(101) face of α-cristobalite (SiO2) bearing 4.9 single silanols (≡Si–OH) per square nanometre, reaction O-Sn(OMe)3* + NH3 → O-Sn(NH2)(OMe)2* + MeOH (co-reactant's ligand exchange; following O-H* + Sn(OMe)4 → O-Sn(OMe)3* + MeOH; the grafted Sn is bonded to one O and one OH of the surface), 1.63 nm² cell by r2SCAN+rVV10 => lower bound on the transition state's imaginary frequency 461 cm-1